{"compound": "Na3 O4 Sb1", "space_group": "P2/c, monoclinic", "system": "at 600 K", "method": "r2SCAN", "frequency at 50% cumulative lattice thermal conductivity [cm⁻¹]": 64, "frequency at 90% cumulative lattice thermal conductivity [cm⁻¹]": 461}
{"compound": "Ag1 In2 Sb1 Te2", "space_group": "I-4m2, tetragonal", "system": "free carriers (electrons)", "method": "r2SCAN+SOC", "remark": "The undoped crystal's own electrons and holes change the coefficient by 10 μV/K or more up to 10¹⁸ per cm³ at 300 K, up to 10¹⁸ at 600 K and up to 10¹⁹ at 900 K, and the second set's often at heavier doping and lower temperature too. Those values hang on the gap, and on giving electrons and holes the same relaxation time. r2SCAN usually makes a gap too narrow. HSE06 gives these bands a gap of 0.28 eV", "S (600 K, doping 1e+18 cm⁻³) [μV K⁻¹]": -82, "S (600 K, doping 1e+19 cm⁻³) [μV K⁻¹]": -92}
{"compound": "Cs2K2RuO4", "space_group": "C2/m", "system": "at 300 K", "method": "r2SCAN", "a-axis lattice thermal conductivity [W m-1 K-1]": 1.1, "b-direction phonon thermal conductivity k_ph [W m-1 K-1]": 1.5, "κ_ph ∥ c [W m-1 K-1]": 1.1}
{"compound": "Be1 F5 K3", "space_group": "I4/mcm, tetragonal", "method": "HSE06", "ε_inf": 1.91, "refraction index": 1.38, "n_max − n_min": 0.001, "electronic zero-frequency reflectivity R(0)": 0.026, "clamped-ion polarisability [Å³ per formula unit]": 7.48}
{"compound": "ordered Sn0.75Ge0.25O2", "space_group": "Immm, orthorhombic", "method": "r2SCAN", "mean linear CTE at 300 K [×10⁻⁶ K⁻¹]": 4.4, "average linear CTE (300–1000 K) [×10⁻⁶ K⁻¹]": 5.8, "α_L (full QHA, 300 K) [×10⁻⁶ K⁻¹]": 4.5, "mode-averaged Grüneisen parameter ⟨γ⟩ at T = 300 K": 1.01, "isochoric temperature derivative of pressure at 300 K [MPa/K]": 2.7, "relative volume increase due to zero-point motion [% of volume]": 0.66}
{"compound": "HfZr2Pd4Sb4", "space_group": "I-42m", "system": "electrons", "method": "HSE06+SOC", "S (300 K, doping 1e+18 cm⁻³) [μV K⁻¹]": -356, "S (300 K, doping 1e+19 cm⁻³) [μV K⁻¹]": -175, "S (300 K, doping 1e+20 cm⁻³) [μV K⁻¹]": -104, "S (300 K, doping 1e+21 cm⁻³) [μV K⁻¹]": -50}
{"compound": "Na4 O4 Sn1", "space_group": "P-1, triclinic", "method": "r2SCAN", "Froehlich coupling parameter of the electron polaron": 2.24, "binding energy of the electron polaron [meV]": 116, "polaron-renormalized electron effective mass [mₑ]": 0.64, "averaged LO-phonon energy E_LO [meV]": 50}
{"compound": "Fe1 Pt1 Sb2 Zr2", "space_group": "I-42d, tetragonal", "system": "holes in the valence band", "method": "HSE06+SOC", "S (600 K, doping 1e+18 cm⁻³) [μV K⁻¹]": 761, "S (600 K, doping 1e+19 cm⁻³) [μV K⁻¹]": 562, "S (600 K, doping 1e+20 cm⁻³) [μV K⁻¹]": 365, "S (600 K, doping 1e+21 cm⁻³) [μV K⁻¹]": 178}